Formula, Space group, Case, Method, Remark, Result
alpha-Al2O3, -, "Mg at the Al position adjacent to Zr at the Al position (Mg_Al–Zr_Al), lowest-energy configuration for each charge state", HSEsol, not checked against measurements, "acceptor ionization energy (0/−) 6.65 eV; pressure coefficient of the (0/-1) charge transition level with respect to the valence band edge 14 meV/GPa; pressure coefficient of the (0/-1) transition level relative to the conduction band, as depth below the CBM 35 meV/GPa"
C, Fd-3m, "Co on C's site, charge -2, spin 3/2, about Td symmetry, nucleus: C with 4 C at 1.49 to 1.56 Å, 2.56 Å from the atom with the most spin, mean of 12 alike", PBEsol on HSE06 geometries, -, carbon-13 contact hyperfine coupling 0.54 MHz; dipolar ¹³C hyperfine coupling constant T (A∥ = a_iso + 2T) 0.76 MHz; Voronoi spin population of the atom 0.018 electrons
F dopant at the O site of amorphous In-Ga-O with cation ratio In:Ga = 1:1, -, "O site, d(In–O) = 2.05, 2.06, 2.09 Å in the defect-free cell", DD-PBE0, a learned potential made the glass; not checked against measurements; one site in one model, "Fermi level, counted upwards from the conduction band minimum, at which the ion takes two electrons and parts into a neutral O vacancy and a distant ion (charge +1) -0.02 eV"
wurtzite AlN, -, "Ca at the Al position adjacent to Zr at the Al position (Ca_Al–Zr_Al), defect charge +1, electron spin 1/2, point symmetry ~C1", DD-PBE0 on HSE06 geometries, -, total net spin on aluminum atoms 0.00 electrons; total net spin on calcium atoms 0.05 electrons; total net spin on nitrogen atoms 0.95 electrons; total net spin on zirconium atoms 0.00 electrons
Si–O bond cleavage in Si(OH)F2-OH by F⁻ in aqueous solution, -, "with 3 extra explicit water molecules and 1 M etchant, via an associative route", r²SCAN-D4/SMD//B3LYP-D4, "this method missed its lab check; in ωB97M-V/SMD it lies below a neighboring minimum, so is no barrier from that side", "G(TS2, 2 H transfers) − G(separated reactants) at 25 °C 42.6 kJ/mol; Gibbs free energy change from the isolated reactants to the third transition state (coupled Si-O cleavage and H transfer) at 25 °C 48.3 kJ/mol"
reaction Rh(CH2CHCHCH2)(Cp)* → Rh(cyclo[CCHCHCHCH])(CH2CHCHCH2)* + H* on Rh(100), -, -, harmonic transition-state theory on r²SCAN+rVV10//rev-vdW-DF2, "the same calculation in rev-vdW-DF2 missed its lab check on barriers; an adsorbate's ring lies on the surface, and has nearly left its metal; it probably has a faster way to split", "lg(k_fwd/s⁻¹) at 200 °C 9.1; lg(k_fwd/s⁻¹) at 300 °C 9.8; lg(k_fwd/s⁻¹) at 400 °C 10.2; log10 of the reverse rate constant in s⁻¹ at 300 °C, per site at unit coverages 2.8"
amorphous indium zinc oxide with an atomic In:Zn ratio of 2:1, -, "H atom (neighbours In at 1.80 Å (which has 4 O), In at 2.12 Å (5 O); nearest O at 2.48 and 2.56 Å) at an O vacancy holding one H (charge +1; as H on metal; the missing O was bonded to 3 In and 1 Zn; nearest metals In at 2.3 Å, In at 2.4 Å, In at 2.4 Å, Zn at 2.7 Å and In at 2.9 Å)", LAK on r²SCAN geometries, "such values missed their lab check, which had only other elements; a learned potential made the glass; the structure isn't a minimum in HSE06; includes a lasting rearrangement of the glass", ²H C_Q 0.045 MHz; quadrupole asymmetry parameter η 0.62
m-ZrO2, -, "Sc at the Zr position adjacent to Ta at the Zr position (Sc_Zr–Ta_Zr), lowest-energy configuration for each charge state", DFT-HSE06, not checked against measurements, lowest eigenvalue of the elastic dipole tensor in charge state 0 (positive for lattice expansion) -7.8 eV; second-largest principal component of the elastic dipole tensor for charge state 0 (positive if the defect expands the lattice) -5.6 eV; maximum eigenvalue of the elastic dipole tensor Pij for q = 0 (positive = expansive) -4.5 eV
amorphous indium zinc oxide with an atomic In:Zn ratio of 5:1, -, "In atom (with a share of the trapped electrons; neighbours O at 2.10, 2.17 and 2.23 Å; nearest metal Zn at 2.71 Å; 3.84 Å from the defect) at interstitial H (charge -1; as a hydroxyl; nearest metals Zn at 2.4 Å, Zn at 2.4 Å, Zn at 2.5 Å, In at 2.5 Å and In at 3.1 Å)", HSE06 ΔSCF on r²SCAN geometries, "not checked against measurements; a learned potential made the glass; metals trap two of the electrons, and in HSE06 such forms are almost never as stable as charge +1; includes a lasting rearrangement of the glass; without the cell's charged background, about 0.2 eV higher per unit of positive charge", In 3d core-level binding energy shift relative to the In average in the defect-free film -0.09 eV
conversion of adsorbed Al(CH3)3Cl and adsorbed RuCl(CO)3 into adsorbed Ru(CH3)Cl(CO)3 and adsorbed Al(CH3)2Cl on Al/Ru-terminated RuAl(110), -, -, rev-vdW-DF2, "this method missed its lab check; the barrier may be far too high, as the path may not begin at the reactant's lowest pose; only an estimate, as no saddle converged", activation barrier with respect to the separately adsorbed reactants 1.13 eV
BaF2(111), -, "reaction Ba* + F* + Si(CH3)3(OCH3)(g) → Ba(OCH3)* + SiF(CH3)3(g) at a top Ba atom (originally bonded to 7 F), 1.48 nm² cell", RPBE//r²SCAN+rVV10, not checked against measurements, reaction energy of the ligand uptake step 0.41 eV
"vacancy on an O site with N incorporated, near the interface of Al2O3 on 4H-SiC(0001)", -, "depth 0.8 Å in a-Al2O3 from interface 1, on Si-face 4H-SiC (0001)", TASK, one site in one model; one charge is only metastable; the same calculation in HSE06 missed its lab check, +1/0 CTL referenced to the 4H-SiC VBM -1.20 eV
hexagonal GeO2, -, "Mg at the Ge position (Mg_Ge), charge -1, spin 1/2, about C2 symmetry, nucleus: Mg with 4 O at 1.87 to 1.97 Å, part of the defect, 1.96 Å from the atom with the most spin", r²SCAN on HSE06 geometries, -, ²⁵Mg NQCC 14.4 MHz; Voronoi spin population of the atom -0.009 electrons
HF2⁻-induced splitting of Ge(SiH3)(OH)F-SiH3 (SiGe model cluster) at its Ge–Si bond under aqueous conditions, -, "with 3 extra explicit water molecules and 1 M etchant, via an associative route", LC-ωPBE-D3(BJ)/SMD//B3LYP-D4, this method missed its lab check; the change with temperature is unreliable; ωB97M-V's barriers for Ge and SiGe are far above those from measured etch rates, log10(k_Eyring/s⁻¹) per bond at 80 °C with 1 mol/L etchant -11.9
non-crystalline In–Ga–Zn oxide with [In]:[Ga]:[Zn] = 2:1:1, -, "Zn atom (bonded to 4 O; to 5 O without the defect; 2.14 Å from the defect) at an O vacancy (charge 0; the missing O was bonded to 3 In and 1 Zn; nearest metals In at 1.8 Å, Zn at 2.1 Å, In at 2.3 Å, In at 2.3 Å and Ga at 3.3 Å)", DFT-r2SCAN, such values missed their lab check; a learned potential made the glass, QCC C_Q for Zn-67 42.2 MHz; quadrupole asymmetry parameter η 0.07
amorphous In-Ga-Zn oxide (In:Ga:Zn = 1:4:1), -, "O atom (bonded to 1 In and 2 Ga at 1.85 to 2.20 Å), defect-free, quenched sample 3", LAK on r²SCAN geometries, such values missed their lab check; a learned potential made the glass, nuclear quadrupole coupling constant C_Q of ¹⁷O 5.22 MHz
α-cristobalite SiO2(101) with 4.9 single silanols per nm², -, "reaction O-WF5* + glycol → O-WF4(OCH2CH2OH)* + HF (co-reactant's ligand exchange; following O-H* + WF6 → O-WF5* + HF; the grafted W is bonded to one O of the surface), 1.63 nm² cell", HSE06-D3(BJ)//r²SCAN+rVV10, not checked against measurements, reactant adsorption energy (negative if bound) -1.09 eV; energy of reaction ΔEr (reactants and products both separated) -0.54 eV; reaction energy from separated reactants to separated products at the most favorable site found -0.65 eV; pre-desorption reaction energy E_rxn (vs. separated reactants) -1.05 eV; desorption energy of the gas-phase product 0.51 eV
amorphous indium zinc oxide with an atomic In:Zn ratio of 1:3, -, "In atom (bonded to 4 O; 2.80 Å from the defect) at interstitial H (charge -1; as a hydroxyl; nearest metals Zn at 2.3 Å, Zn at 2.4 Å, Zn at 2.4 Å, In at 2.7 Å and Zn at 2.8 Å)", DFT-r2SCAN, "such values missed their lab check, which had only other elements; a learned potential made the glass; it may ionize in a larger cell; metals trap two of the electrons, and in HSE06 such forms are almost never as stable as charge +1; includes a lasting rearrangement of the glass; the sign means little, as η is near 1", ¹¹⁵In NMR quadrupolar coupling parameter C_Q -162 MHz; quadrupole asymmetry parameter η 0.94
"cleavage of Hf–O in Hf(OH)3–OZr(OH)3 by HF2⁻ (aq.), doped or mixed HfO2 cluster model", -, "3 added explicit waters, c(etchant) = 1 mol/L, via initial addition of the new group to the metal", ωB97M-V/SMD//B3LYP-D4, "this method missed its lab check; the metal has fewer neighbors than in many solids, so may react far more easily than its film; the metal may hold too few waters; ωB97M-V's barriers on metals are below measured ones; forms with a further bridge, which can be much lower, were left out", "gas-phase electronic energy component of the Gibbs free energy of activation at 25 °C 46.6 kJ/mol; solvation contribution to the Gibbs free energy of activation (implicit solvent, 25 °C) 6.9 kJ/mol; zero-point energy contribution to the Gibbs free energy of activation at 25 °C -0.9 kJ/mol; thermal enthalpy part of the Gibbs energy barrier at 25 °C -2.6 kJ/mol; entropy term (-TΔS) of the free energy barrier at 25 °C 4.6 kJ/mol"
HfZrO4, Pc, "La at the Hf position adjacent to Y at the Zr position (La_Hf–Y_Zr), polar orthorhombic phase, Hf and Zr in alternate (001) planes, charge 0, atom: Hf with 8 O at 1.99 to 2.64 Å, 3.4 Å from the defect", DFT-r2SCAN, -, ground-state partial charge on hafnium from Bader analysis 2.62 e; shift in the QTAIM atomic charge of Hf from its value in the defect-free crystal -0.04 e
Pt, Fm-3m, "Br trapped at a vacancy, vacancies in equilibrium, under 1 bar of Br2, if no compound forms", DFT-r2SCAN, "not checked against measurements; run without spin, though r2SCAN would give the crystal moments", log₁₀ solubility of Br (Br/host atomic ratio) at 100 °C -42.2; log₁₀ solubility of Br (Br/host atomic ratio) at 400 °C -24.8; log₁₀ solubility of Br (Br/host atomic ratio) at 800 °C -16.7
a free-standing (100) film of 6 cation layers cut from β (C2/m) Ga2O3, -, "indexed on a 12.2 × 3.0 × 5.8 Å cell, 2×1 cell, bare, doped with 2 Zn for Ga and 1 O vacancy per 35 Å² cell, dopants in the second cation layer", r²SCAN on r²SCAN+rVV10 geometries, the same calculation in r2SCAN+rVV10 missed its lab check, "segregation energy from the film center, negative if favorable -0.042 eV per Zn"
gas-phase dissociative ionization NbCl5(py) + e⁻ → NbCl5⁺ + C5H5N + 2 e⁻, -, py: pyridine, ωB97M-V//ωB97X-D3(BJ), not checked against measurements, thermodynamic threshold energy at 0 K 11.35 eV
gas-phase dissociative electron attachment e⁻ + NbPhCl4 → NbPhCl3⁻ + Cl, -, -, PBE0-D3(BJ)//ωB97X-D3(BJ), not checked against measurements, thermodynamic threshold energy at 0 K 0.87 eV